Calculated properties

gaseous HfCpMe2, name: (cyclopentadienyl)dimethylhafnium by binary-encounter-Bethe (BEB) theory on G0W0 levels//ωB97X-D3(BJ) (remark: not checked against measurements) -> electron collisional ionisation rate coefficient in a Maxwellian plasma with kT_e = 2 eV 1.8e-15 m³/s, electron collisional ionisation rate coefficient in a Maxwellian plasma with kT_e = 3 eV 9.6e-15 m³/s, electron collisional ionisation rate coefficient in a Maxwellian plasma with kT_e = 5 eV 4.7e-14 m³/s, electron collisional ionisation rate coefficient in a Maxwellian plasma with kT_e = 10 eV 2e-13 m³/s
amorphous SiO2 with 4.1 OH per nm², gain peak (mostly the bend of OH bonded to Si) in the infrared difference spectrum (after less before, reacting groups only, field normal to the surface, 20 cm-1 line width) of the step O-H* + SiMe3(OMe) → O-SiMe2(OMe)* + CH4, 1.5 nm² cell by r2SCAN+rVV10 (remark: such values missed their lab check in r2SCAN+rVV10; one small patch, and a learned potential made the glass; the product may have lower forms) -> harmonic frequency ω 1217 cm-1
V2N [P-31m], Bi on N's site, the lowest of the inequivalent sites by r2SCAN -> partial charge on bismuth from Bader analysis -1.05 e, Bi magnetic moment 0 μB, defect relaxation volume 21.8 Å³, d_min(Bi-V) 2.39 Å
reaction of adsorbed Zn(C2H5) with adsorbed H to form adsorbed Zn and adsorbed C2H6 on Pt(111) by harmonic transition-state theory on rev-vdW-DF2 (remark: this method missed its lab check on barriers) -> common logarithm of the rate constant of the forward reaction in s⁻¹ per site, at 200 °C and unit coverages 2.8, common logarithm of the rate constant of the forward reaction in s⁻¹ per site, at 300 °C and unit coverages 4.5, common logarithm of the rate constant of the forward reaction in s⁻¹ per site, at 400 °C and unit coverages 5.6, log10 of the backward rate constant in site⁻¹ s⁻¹ at 300 °C and unit coverages 3.6
baddeleyite-type hafnia, Er_Hf, defect charge -1, conc. 1E20 cm-3, w/o free-carrier scattering, directional avg. by r2SCAN + T-matrix and Boltzmann transport (remark: this method missed its lab check on dopants that give free carriers; the defect's scattering is probably a little low; the host's anharmonic force constants fit less well than usual) -> lattice thermal conductivity κL at room temperature including only the force-constant perturbation of the defect 12.6 W/m-K
the reaction MoO2Br2* → MoO2Br* + Br* on Si-terminated tetragonal MoSi2(112) precovered with 7.3 H per nm², 1.24 nm² cell by rev-vdW-DF2 (remark: this method missed its lab check on clean surfaces' barriers; the surface itself rearranges; the layer rearranges into a higher form than its reference, and a lower one may exist; the saddle has no imaginary mode on a rigid slab) -> activation energy (Ea) relative to the adsorbed reactant state 0.85 eV
AlN(0001) at an F coverage of 3/4 relative to the outermost Al atoms, recoil ejection of AlF from the surface, E_kick = 13.7 eV away from the surface along its normal, on AlF as a whole incl. bridging ligands, single run, 3 Al-N and 1 F-Al anchoring bonds, Al 1.81 Å below the topmost atom, 1.00 nm² cell, 0 K, fragment tracked as kicked atoms with attached ligands, dissociated ones removed by r2SCAN molecular dynamics -> highest inward force on the departing fragment 6.75 eV/Å, upward displacement of the departing fragment at the peak retarding force 1.06 Å
AlAs (F-43m) with O on 6.25% of the As sites (1.4×10²¹ cm⁻³), periodic array of neutral dopants, at the undoped r2SCAN lattice, site symmetry 3m, no spin-orbit coupling by TASK on r2SCAN geometries (remark: not checked against measurements) -> projection of the CBM state onto O 0.9 %, spin splitting at the bottom of the conduction band (E_minority − E_majority) 0.148 eV
amorphous In-Zn mixed oxide with a molar In-to-Zn ratio of 2:1, O atom (bonded to 3 In and 1 Zn; 2.97 Å from the defect) at an O vacancy holding one H (charge -1; as H on metal; the missing O was bonded to 3 In and 1 Zn; nearest metals In at 1.9 Å, In at 2.1 Å, In at 2.6 Å, Zn at 2.7 Å and In at 2.9 Å) by HSE06 on r2SCAN geometries (remark: such values missed their lab check; a learned potential made the glass; it may ionize in a larger cell; metals trap two of the electrons, and in HSE06 such forms are almost never as stable as charge +1; the sign means little, as η is near 1) -> C_Q (e²qQ/h) of ¹⁷O -3.27 MHz
hexagonal beryllium oxide [P63mc], (0001) cleavage, w-structure, fracture between planes separated by 1.65 Å, exposing Be on one side and O on the opposite side by r2SCAN -> cleavage stress σ at an opening of 1.4 Å (unrelaxed) 41.0 GPa, cleavage stress σ at an opening of 1.9 Å (unrelaxed) 22.3 GPa, cleavage stress σ at an opening of 2.6 Å (unrelaxed) 6.46 GPa, cleavage stress σ at an opening of 3.6 Å (unrelaxed) 1.61 GPa
amorphous In-Ga-Zn oxide (In:Ga:Zn = 1:1:2), Ga atom (bonded to 4 O; 3.22 Å from the defect) at an O vacancy holding one H (charge +1; as H on metal; the missing O was bonded to 1 In, 1 Ga and 2 Zn; nearest metals Ga at 1.8 Å, Zn at 2.2 Å, In at 2.5 Å, Zn at 2.9 Å and Ga at 3.2 Å) by LAK on r2SCAN geometries (remark: such values missed their lab check; a learned potential made the glass) -> nuclear quadrupole coupling constant C_Q of ⁷¹Ga 18.7 MHz
distorted, bare (100) slab of cubic TaN, surface Ta atom (bonded to 5 N, and to As of the adsorbate; 0.6 Å below the adsorbate-free surface's top heavy atom) beside intact adsorbed AsH3, coverage = 0.65/nm2 by r2SCAN ΔSCF on r2SCAN+rVV10 geometries (remark: its lab check passed, but had no case like this; the thin slab distorts; the surface is metastable, as it has a lower form; the slab is probably too thin, so it may be 0.4 eV off; its calibration, in a metal, may not carry over; at best metastable, as a reacted form is lower) -> binding energy of the Ta 4f7/2 photoemission line (zero at the Fermi level, calibrated using one measured line) 23.81 eV